Simulation summary

Task: estimate the r²SCAN with HSE06 band edges result for hydrogen in an interstitial position in scheelite-type calcium selenate (in equilibrium with the host's decomposition products).
Answer: defect formation enthalpy with the Fermi energy at midgap 1.44 eV

Task: estimate the DFT-r2SCAN result for B migration by the interstitial mechanism in InGaZnO4 (ordered crystalline, charge +3) (remark: this method missed its lab check).
Answer: migration energy along the [0 1 0] direction 1.33 eV

Q: What does r²SCAN+U give for the (001) face of monoclinic chromium orthoniobate (C2/m) (2 O termination above Cr)?
A: The γ_surf is 1.00 J/m2.

Task: estimate the r²SCAN+U result for the (010) face of orthorhombic BaFeF4 (barium iron fluoride) (Cmc2_1) (F termination above F and Ba, from the bulk band edges).
Answer: VBM depth below vacuum 5.08 eV